crystal; symmetry; system; method; remark; result
half-Heusler PdMgSb; -; -; PBEsol; not checked against measurements; "Fermi surface area summed over both spins 27.0 Å⁻²; mean Fermi velocity 8.91 ×10⁵ m/s; density of states at the Fermi level 0.409 states/(eV atom)"
MoF6 on non-crystalline Si3N4 with surface densities of 4.3 NH2 and 4.3 NH per nm²; -; coverage 0.86 per nm², intact; HSE06-D3//r2SCAN+rVV10; "not checked against measurements; the gap nearly closes, so it's sensitive to the cell and method; one small patch, and a learned potential made the glass; the surface is metastable, as it has a lower form; at best metastable, as a reacted form is lower in r2SCAN+rVV10"; adsorption energy (negative if bound) -1.15 eV
antipolar Pbca-Hf0.5Zr0.5O2 with 3.12% of the host cations replaced by beryllium and 1.56% of the oxygen sites left vacant to compensate; -; stress-free, one quasi-random Zr16Hf15BeO63 cell; LDA; not checked against measurements; energy relative to the polar Pca21 phase -7.3 meV per formula unit
amorphous Hf0.5Zr0.5O2 film on amorphous SiO2; -; "Hf atom (bonded to 6 O at 1.95 to 2.18 Å; 0.2 Å into the amorphous Hf0.5Zr0.5O2 from the interface) in a stack"; PBEsol ΔSCF on HSE06 geometries; "atoms' shifts narrowly missed their lab check; one small model of the interface; the frozen core made Hf's shifts 21% too large in test molecules"; "core-level Hf 4f binding-energy shift (relative to the mean line inside the amorphous Hf0.5Zr0.5O2) -0.09 eV; initial-state part of the Hf 4f shift (relative to the mean line inside the amorphous Hf0.5Zr0.5O2) -0.41 eV; final-state (screening) part of the Hf 4f shift (relative to the mean line inside the amorphous Hf0.5Zr0.5O2) 0.32 eV"
MoSi2; I4/mmm; Si monovacancy at the (110) SF, with a shift of 1/4[1-11]; r2SCAN; -; relaxation volume (far from the fault) -1.8 Å³
gas-phase reaction B(vinyl)3 → B(vinyl)2 + vinyl; -; -; PBE0-D3(BJ); -; "B-C distance to the leaving ligand in the reactant 1.555 Å; total Wiberg-Mayer bond order to the leaving ligand 1.04; relaxed force constant of the bond that breaks 392 N/m; Bader charge on the leaving ligand in the reactant -0.67 e; electronic dissociation energy to unrelaxed fragments 516 kJ/mol"
surface-fluorinated α-Al2O3(0001), 15.3 F nm⁻²; -; reaction Al* + F* + Hacnac(g) → Al(acnac)* + HF(g) (acnac = 4-iminopent-2-en-2-olate) at a top Al atom (originally bonded to 3 O and 3 F), 1.37 nm² cell; rev-vdW-DF2//r2SCAN+rVV10; not checked against measurements; reaction energy of the ligand's uptake 1.37 eV
h-BN; -; C dopant on a B site (CB), at the measured lattice, charge 0, spin 1/2, about C3v symmetry, nucleus: B with 3 N at 1.44 to 1.45 Å, 2.49 Å from the atom with the most spin, mean of 6 alike; r2SCAN on HSE06 geometries; -; "quadrupole coupling eQVzz/h of ¹¹B 3.48 MHz; net spin on the atom (in its Voronoi cell) 0.034 electrons"
wurtzite GaN; P63mc; interstitial H, charge 0, spin 1/2, about C3v symmetry, nucleus: Ga with 4 N at 1.94 to 1.96 Å, 3.8 Å from the atom with the most spin, mean of 3 alike; DD-PBE0 on HSE06 geometries; this charge is never the stable one; "quadrupole coupling eQVzz/h of ⁶⁹Ga 2.75 MHz; net spin on the atom (in its Voronoi cell) 0.002 electrons"
O vacancy decorated with NH near the interface of amorphous HfO2 on amorphous InGaZn4O7; -; 0.6 Å into the amorphous InGaZn4O7 from interface 1; TASK; "one site in one model; the glass itself may hold the carrier; the passivant doesn't stay bonded at the defect; includes a wider rearrangement of the stack; the same calculation in HSE06 missed its lab check"; transition level above valence band of amorphous InGaZn4O7 (+4/0) 0.30 eV
the aqueous cleavage of the Si-O bond of Si(OH)3-OSiH3 (a cluster model of SiO2) by H2F3⁻; -; 3 further explicit waters, etchant at 1 mol/L, associative path; ωB97M-V/C-PCM//B3LYP-D4; this method missed its lab check; "Gibbs energy of the third intermediate relative to the separated reactants (adduct, 25 °C) 41.1 kJ/mol; Gibbs energy of the product complex relative to the separated reactants (25 °C) 17.3 kJ/mol"
gas-phase dissociative electron attachment e⁻ + GeH3(OMe) → GeH2(OMe)⁻ + H; -; -; CCSD(T)//ωB97X-D3(BJ); not checked against measurements; thermochemical threshold energy at 0 K 1.72 eV